compound, symmetry, case, theory, result
AgScSe2, R-3m, "temperature: 600, bands: hse06, carriers: electrons, doping: 19", strained cells' stresses (r2SCAN+rVV10), longitudinal elastic modulus (AMSET input) 99 GPa
ScBeSi, "P-6m2, hexagonal", -, anisotropic Eliashberg theory in PBEsol, Tc obtained by solving the anisotropic Eliashberg equations 0.0 K